First-principles data

According to LAK, Ni6MgSi6 in P6/mmm, No. 191 (r2SCAN structure) has a (ρ₀λ)_a, constant mean free path of 24.7 ×10⁻¹⁶ Ω m², a ρ₀λ product along c (constant mean free path approximation) of 8.37 ×10⁻¹⁶ Ω m² and a ρλ product (constant mean free path, from the direction-averaged conductivity) of 15.0 ×10⁻¹⁶ Ω m².
At the transition-state theory on HSE06-D3(BJ)//r2SCAN+rVV10 level, the reaction Mo(MeCp)(CO)2(NO) → Mo(CO)2(NO)* + MeCp* (opening one of the surface's Si-Si bonds; Mo(MeCp)(CO)2(NO) = dicarbonyl(methylcyclopentadienyl)(nitrosyl)molybdenum) on H-terminated Si(100)-(2×1), one H per surface dimer atom (1.18 nm² cell, gas at 10 Pa) (remark: r2SCAN+rVV10 missed its lab check on sticking probabilities; a lower path may exist; with estimated vibrations) shows a log10[k(250 °C)/s⁻¹] for the adsorbed precursor state reacting of -13.5.
At the transition-state theory on optB88-vdW//r2SCAN+rVV10 level, the reaction O-H* + MoO2Cl2 → O-MoO2Cl* + HCl at a full inhibitor layer of butylphosphonic acid (bound by BuPO3H2 + OH* → PC4H10O3* + H2O; 3.4 per nm²), less one molecule per cell, on amorphous SiO2 with 4.1 OH/nm² (1.45 nm² cell, gas at 10 Pa) (remark: not checked against measurements; an unconfirmed saddle; one patch of a glass that a learned potential made; the separated products may be too high; the slab has a lower form; with estimated vibrations) shows a log10 of the net rate per site in s⁻¹ at 250 °C, ignoring competing reactions of 0.8, a log10 of the net rate per site in s⁻¹ at 400 °C, ignoring competing reactions of 0.6 and a log10 of the net rate per site in s⁻¹ at 550 °C, ignoring competing reactions of 0.5.
According to r2SCAN+rVV10//rev-vdW-DF2, the surface reaction AlH3I* + Cu* → AlH2I* + CuH* on the Al-terminated (001) surface of θ-CuAl2 (remark: this method puts whole depositions too far uphill; the surface itself rearranges) has a reaction energy with each species adsorbed separately of 0.32 eV.
According to r2SCAN with semicore states, an O atom (bonded to 1 In and 2 Ga at 1.85 to 2.23 Å) in low-density amorphous structure of InGaZnO4 at 4.75 grams per cubic centimetre (defect-free, quenched sample 7) (remark: such values missed their lab check; a learned potential made the glass) has a NQCC C_Q for ¹⁷O of 4.99 MHz.
According to DD-r2SCAN, Nb_Al in alpha-aluminum(III) oxide (in its lowest form at each charge) (remark: not checked against measurements) has an E(2+/1+) - E_VBM of 4.43 eV, a pressure dependence of the (+2/+1) level above E_V, d(E_T − E_V)/dP of 0 meV/GPa and a pressure coefficient of the (+2/+1) transition level relative to the conduction band, as depth below the CBM of 50 meV/GPa.
According to harmonic transition-state theory on optB88-vdW//rev-vdW-DF2, the reaction C2H6* → C2H5* + H* on Ru(10-15) (remark: the same calculation in rev-vdW-DF2 missed its lab check on barriers) has a log10 of the forward rate constant in s⁻¹ at 200 °C of 8.3, a log10 of the forward rate constant in s⁻¹ at 300 °C of 9.0, a log10 of the forward rate constant in s⁻¹ at 400 °C of 9.5, a log10 of the site-normalized backward rate constant in s⁻¹ at unit coverages, 300 °C of 6.2 and a base-10 logarithm of the reactive sticking coefficient at 300 °C of -1.5.
At the ωB97M-V//ωB97X-D3(BJ) level, the reaction WF2(NH2)(g) → WF2(g) + NH2(g) (remark: not checked against measurements; a ground state's spin is unsure) shows a bond strength (BDE, 0 K) of 3.73 eV.
At the HSE06 + Boltzmann transport with a constant relaxation time level, Ta5As4 in I4/m, No. 87 (r2SCAN structure) (remark: the same calculation in r2SCAN missed its lab check on Hall coefficients for a constant mean free path; so anisotropic that a polycrystal's value can lie far from the mean) shows an ordinary R_H at 295 K (H ∥ a, low-field limit, negative if electron-like) of 0.207 ×10⁻¹⁰ m³/C, a low-field ordinary Hall coeff. (295 K, B ∥ c, n-type negative) of -40.2 ×10⁻¹⁰ m³/C and a directionally averaged low-field Hall coefficient R_0 at T = 295 K of -13.3 ×10⁻¹⁰ m³/C.
At the r2SCAN+rVV10 level, the reaction [C2H5S]* + HfCl4 → Cl* + [C2H5S]HfCl3 at a full inhibitor layer of ethanethiol (bound by EtSH → C2H5S* + ½ H2; 6.1 per nm²) on bare Cu(111) surface (1.48 nm² cell) shows a q_B(reacting Cu, TS) from Bader charge analysis of 0.15 e, a q_B(reacting S, TS) from Bader charge analysis of -0.52 e, a q_B(reacting Hf, TS) from Bader charge analysis of 2.39 e and a q_B(reacting Cl, TS) from Bader charge analysis of -0.62 e.
At the optB88-vdW//rev-vdW-DF2 level, the reaction cyclo[CH2CH2CHCHCH]* → CpH* + H* on Mo/N-terminated β-Mo2N(001) (remark: the same calculation in rev-vdW-DF2 missed its lab check) shows a reaction barrier measured from the adsorbed reactant of 0.39 eV.
At the r2SCAN+rVV10 level, Y-doped monoclinic ZrO2 (P21/c) with Y on 6.25% of cation sites and charge-compensating vacancies on 1.56% of O sites (clamped to the polar phase's (001) plane at +1% biaxial strain, in its own lowest orientation, one quasi-random Zr30Y2O63 cell) (remark: not checked against measurements) shows a shortest edge length of the pseudo-cubic unit cell of 5.127 Å, an intermediate pseudocubic lattice constant of 5.270 Å and a longest edge of the pseudocubic cell of 5.333 Å.
According to HSE06 + one-dimensional multiphonon theory, Vac_C in 4H-carborundum in P63mc, No. 186 (on the quasi-cubic site of C, net spin 1 μB at charge +1 and 0 μB at charge 0, in a metastable form at charge 0) (remark: from an extrapolated curve; other routes probably dominate; such values missed their lab check badly, and real capture can be far faster) has an electron trapping cross-section at 300 K, direct multiphonon mechanism, trap charge +1 before capture of 6.9e-18 cm², an electron trapping cross-section at 150 K, direct multiphonon mechanism, trap charge +1 before capture of 6.5e-18 cm², an electron trapping cross-section at 450 K, direct multiphonon mechanism, trap charge +1 before capture of 1.1e-17 cm², a C_n (300 K, direct multiphonon capture, defect charge q = +1 before capture) of 1.4e-10 cm³/s and an activation energy of the electron capture cross-section near 300 K, charge state +1 of 0.02 eV.
At the ωB97M-V//ωB97X-D3(BJ) level, the product complex of the gas-phase reaction Zr(N(CH3)2)4 + cyclo[NHSiH2NHSiH2] → Zr(cyclo[NSiH2NHSiH2])(N(CH3)2)3 + HN(CH3)2 (singlet; second reactant: a molecular model of a silazane ring of two Si; surface modeled: silicon nitride) (remark: not checked against measurements; a structure keeps a stray imaginary mode) shows a H_rel (298 K, separated reactants as zero) of -97.9 kJ/mol.
At the B2GP-PLYP-D3(BJ)//ωB97X-D3(BJ) level, the gas-phase dissociative ionization e⁻ + HfFCl → HfCl⁺ + F + 2 e⁻ (remark: not checked against measurements) shows a thermodynamic threshold energy at 0 K of 13.82 eV.
At the rev-vdW-DF2 level, the reaction Ta(N(CH3)2)2* + H* → Ta(N(CH3)2)* + HN(CH3)2* on N-terminated ε-TaN(10-11) (remark: the saddle is only one stage's, and another may be higher; DFT didn't follow the whole path) shows a transition-state Ta–N bond length for the bond being broken of 2.35 Å, a d_TS(N-H), forming bond of 1.29 Å, an imaginary frequency of the transition state (magnitude, rigid slab) of 993 1/cm, a q_ads(TS), net Bader charge of -0.13 e and a ZPE correction to E_a,fwd of -0.04 eV.
According to PBE0-D3(BJ)//ωB97X-D3(BJ), the gas-phase dissociative electron attachment e⁻ + C2H5F → CH2F + CH3⁻ (parent molecule: fluoroethane) (remark: not checked against measurements) has a thermodynamic threshold energy at 0 K of 3.90 eV.
At the r2SCAN + T-matrix and Boltzmann transport level, Na_C in carbon (C) in Fd-3m, No. 227 (neutral, 3 unpaired electrons, 1e20 defects/cm³) (remark: this method missed its lab check; leaves out scattering by the defect's spin or reorientation; rough, as a distortion around the defect is nearly unstable) shows a lattice contribution to the thermal conductivity at 200 K of 608 W m⁻¹ K⁻¹, a lattice contribution to the thermal conductivity at 400 K of 482 W m⁻¹ K⁻¹ and a lattice contribution to the thermal conductivity at 600 K of 416 W m⁻¹ K⁻¹.
At the r2SCAN-D4/SMD//B3LYP-D4 level, aqueous-phase, H2PO4⁻-mediated Si–N hydrolysis of the SiN_x cluster model Si(NH2)2(OH)-NHSiH3 (3 further explicit waters, etchant at 1 mol/L, associative path) (remark: this method missed its lab check) shows a Gibbs energy of the seventh transition state relative to the separated reactants (H transfer, 25 °C) of -16.5 kJ/mol, a G(Int7, adduct) − G(separated reactants) at 25 °C of -25.7 kJ/mol, a Gibbs energy of the eighth transition state relative to the separated reactants (Si-N breaks, 25 °C) of -11.9 kJ/mol and a Gibbs free energy of the product complex relative to the separated reactants at 25 °C of -68.7 kJ/mol.
According to HSE06 on r2SCAN+rVV10 geometries, rutile TiO2 with 1 Ti replaced by Hf in a supercell of 8 formula units ((001) film at +2% biaxial strain, space group C2) (remark: not checked against measurements) has a computed bandgap of 3.62 eV.
At the PBE0-D3(BJ)//ωB97X-D3(BJ) level, electron-impact ion-pair formation from gas-phase CF3COF giving CF2CFO⁺ and F⁻ (parent molecule: trifluoroacetyl fluoride) (remark: not checked against measurements) shows a thermodynamic threshold energy at 0 K of 11.20 eV.
According to transition-state theory on rev-vdW-DF2//r2SCAN+rVV10, the reaction Mo(C6H6)2 → Mo(C6H6)* + C6H6 at a full inhibitor layer of acetic acid (bound by AcOH + NH2* → C2H3O2* + NH3; 4.3 per nm²) on a-Si3N4 slab terminated by NH2 (4.3 nm⁻²) and NH (4.3 nm⁻²) (1.16 nm² cell, gas at 10 Pa) (remark: not checked against measurements; a structure isn't fully relaxed; from a constrained structure, not a true saddle; its edge-sharing tetrahedra may be unusually reactive; one patch of a glass that a learned potential made; the slab has a lower form; the true top may be higher; with estimated vibrations) has a log10 of the net rate per site in s⁻¹ at 150 °C, ignoring competing reactions of -12.7, a log10 of the net rate per site in s⁻¹ at 250 °C, ignoring competing reactions of -9.7 and a log10 of the net rate per site in s⁻¹ at 350 °C, ignoring competing reactions of -7.7.
According to HSE06, H_i–N_O in bixbyite diindium trioxide (charge +1, spin 1/2, about C1 symmetry, nucleus: H with 1 O at 0.98 Å, part of the defect, 3.83 Å from the atom with the most spin) (remark: this charge is never the stable one) has a ¹H HFC A_xx (principal value of smallest magnitude) of -1.52 MHz, a ¹H hyperfine parameter A_2 (principal values ordered by magnitude) of 1.70 MHz and a strongest principal component of the ¹H hyperfine interaction of -1.75 MHz.
According to B3LYP-D4/C-PCM, the intermediate in the aqueous cleavage of the Si-F bond of Si(OH)3-F by NH3 (3 further explicit waters, etchant at 1 mol/L, associative path; at this point: adduct) has a Si-F bond distance (bond to the leaving group) of 1.711 Å, an internuclear separation R(Si–N) of the new bond of 1.934 Å and a ∠(new ligand–central atom–leaving group) of 180 °.